Calculated properties

Task: estimate the r2SCAN with semicore states result for a Ga atom (bonded to 4 O at 1.82 to 1.88 Å) (the higher in coupling of 2 such) in InGaZnO$_4$ (amorphous) (defect-free quenched configuration #1) (remark: such values missed their lab check; a learned potential made the glass).
Answer: quadrupole coupling C_Q of ⁷¹Ga 15.8 MHz

Task: estimate the rev-vdW-DF2 with HSE06 band edges result for $\mathrm{Co_{i}}$ in 2H-WSe$_2$ (atoms exchanged with reservoirs of the pure elements) (remark: a lower state may be missing; not checked against measurements).
Answer: formation energy with Fermi level in mid gap 2.05 eV and most stable charge with Fermi level in mid gap 0.00 e